Computed values

DFT (r2SCAN) run on PdAuZn6 (space group C2/m) finished: unscreened plasma energy of the conduction electrons = 7.40 eV, lowest principal unscreened plasma frequency = 6.65 eV, ħω of the lowest plasmon = 11.82 eV, plasmonic figure of merit −ε′/ε″ at 633 nm = 0.76, solar absorptance of an opaque sample = 26 %, VLT (10 nm film) = 22 %
r²SCAN+rVV10 run on C12H2AgCl2N4 (space group P2/c) finished: unscreened plasma energy of the conduction electrons = 0.83 eV, lowest principal unscreened plasma frequency = 0.29 eV, ħω of the lowest plasmon = 0.73 eV, interband absorption edge = 1.39 eV, optical transparency window width ΔE above the plasmon = 0.66 eV, solar absorptance of an opaque sample = 78 %
DFT (r2SCAN) run on Ti3TaRu4 (space group I4/mmm) finished: unscreened plasma energy of the conduction electrons = 4.43 eV, ħω of the lowest plasmon = 10.60 eV, solar absorptance of an opaque sample = 44 %, VLT (10 nm film) = 12 %, hyperbolic spectral bandwidth Δ(ħω) = 0.00 eV, mean interband ε″ (800–2500 nm) = 26
DFT (r2SCAN) run on Sc5CS5 (space group C2/m) finished: unscreened plasma energy of the conduction electrons = 2.95 eV, lowest principal unscreened plasma frequency = 2.67 eV, ħω of the lowest plasmon = 1.15 eV, optical transparency window width ΔE above the plasmon = 0.65 eV, solar absorptance of an opaque sample = 70 %, VLT (10 nm film) = 57 %
DFT (r2SCAN) run on BaSrZrNbO6 (space group F-43m) finished: unscreened plasma energy of the conduction electrons = 3.48 eV, ħω of the lowest plasmon = 1.64 eV, optical transparency window width ΔE above the plasmon = 3.01 eV, solar absorptance of an opaque sample = 59 %, VLT (10 nm film) = 94 %, mean interband ε″ (800–2500 nm) = 0.09
DFT (r2SCAN) run on hollandite-type KIr4O8 (space group I4/m) finished: unscreened plasma energy of the conduction electrons = 1.19 eV, lowest principal unscreened plasma frequency = 0.91 eV, ħω of the lowest plasmon = 21.49 eV, solar absorptance of an opaque sample = 73 %, VLT (10 nm film) = 76 %, hyperbolic spectral bandwidth Δ(ħω) = 0.04 eV
DFT (r2SCAN) run on Sr3Ca2Au (space group Immm) finished: unscreened plasma energy of the conduction electrons = 3.09 eV, lowest principal unscreened plasma frequency = 2.87 eV, ħω of the lowest plasmon = 3.90 eV, optical transparency window width ΔE above the plasmon = 0.00 eV, plasmonic figure of merit −ε′/ε″ at 633 nm = 1.7, solar absorptance of an opaque sample = 29 %
DFT (r2SCAN) run on La2YGaN (space group P4/mmm) finished: unscreened plasma energy of the conduction electrons = 3.16 eV, ħω of the lowest plasmon = 11.43 eV, plasmonic figure of merit −ε′/ε″ at 633 nm = 0.13, solar absorptance of an opaque sample = 47 %, VLT (10 nm film) = 29 %, hyperbolic spectral bandwidth Δ(ħω) = 0.00 eV
DFT (r2SCAN) run on MgAlGe (space group Pnma) finished: unscreened plasma energy of the conduction electrons = 5.61 eV, lowest principal unscreened plasma frequency = 3.22 eV, ħω of the lowest plasmon = 15.25 eV, plasmonic figure of merit −ε′/ε″ at 633 nm = 0.03, solar absorptance of an opaque sample = 34 %, VLT (10 nm film) = 17 %
DFT (r2SCAN) run on LaGaN (space group Cmcm) finished: unscreened plasma energy of the conduction electrons = 4.15 eV, lowest principal unscreened plasma frequency = 1.76 eV, ħω of the lowest plasmon = 11.59 eV, solar absorptance of an opaque sample = 52 %, VLT (10 nm film) = 50 %, hyperbolic spectral bandwidth Δ(ħω) = 1.17 eV
r²SCAN+rVV10 run on TiNbTe4 (space group P2/m) finished: unscreened plasma energy of the conduction electrons = 3.31 eV, lowest principal unscreened plasma frequency = 1.72 eV, ħω of the lowest plasmon = 17.95 eV, solar absorptance of an opaque sample = 56 %, VLT (10 nm film) = 46 %, hyperbolic spectral bandwidth Δ(ħω) = 0.00 eV
DFT (r2SCAN) run on Fe2AlSi (space group P4/mmm) finished: unscreened plasma energy of the conduction electrons = 5.27 eV, solar absorptance of an opaque sample = 49 %, VLT (10 nm film) = 26 %, mean interband ε″ (800–2500 nm) = 5.7